DFT results

We ran r2SCAN on N on the O site in orthorhombic HfO₂ (#29) (3-coordinate O site, mean O–Hf bond length 2.10 Å, spin-only moments 0 μB (charge +3) and 1 μB (charge +2)) (remark: it has rearranged away from the named sites; one vibration describes it poorly; from an extrapolated curve; such values missed their lab check) and found that its Huang Rhys factor (charge +3, from the geometry of charge +2) is 26. We ran r2SCAN on Co on the La site in A-La₂O₃ (total magnetic moment 3 μB for q = -1 and 2 μB for q = -2, metastable configuration at q = -2) (remark: it has rearranged away from the named sites; one vibration describes it poorly; such values missed their lab check) and found that its Huang Rhys factor (charge -1, from the geometry of charge -2) is 37, its effective phonon energy (charge -1, along the -1/-2 configuration coordinate) is 35 meV and its effective phonon energy (charge -2, along the -1/-2 configuration coordinate) is 18 meV. We ran DD-r2SCAN on C on the Al site in wurtzite AlN (#186) (total magnetic moment 0 μB for q = -1 and 1 μB for q = -2, metastable configuration at q = -1) (remark: it has rearranged away from the named sites; one charge is never the lowest (negative U); one vibration describes it poorly; from an extrapolated curve; such values missed their lab check) and found that its Huang Rhys factor (charge -2, from the geometry of charge -1) is 67. We ran r2SCAN on a vacancy of O next to interstitial H in alpha-quartz SiO2 (P3221) (net spin 0 μB at charge +1 and 1 μB at charge 0) (remark: one charge is never the lowest (negative U); one vibration describes it poorly; from an extrapolated curve; such values missed their lab check) and found that its Huang Rhys factor (charge 0, from the geometry of charge +1) is 160.